Computed values

Compound	Case	Functional	Result
gaseous Zn(O2CH)2	name: bis(formato)zinc	ωB97M-V//ωB97X-D3(BJ)	O 2p contribution to the orbital from which the electron is removed in vertical ionisation 93 %; Zn 3d contribution to the orbital from which the electron is removed in vertical ionisation 5 %; rms radius of the hole orbital for vertical ionization 2.2 Å
gaseous GeMe(OMe)3	name: trimethoxy(methyl)germane	ωB97M-V//ωB97X-D3(BJ)	O 2p contribution to the orbital from which the electron is removed in vertical ionisation 76 %; H 1s contribution to the orbital from which the electron is removed in vertical ionisation 14 %; C 2p contribution to the orbital from which the electron is removed in vertical ionisation 8 %; rms radius of the hole orbital for vertical ionization 2.0 Å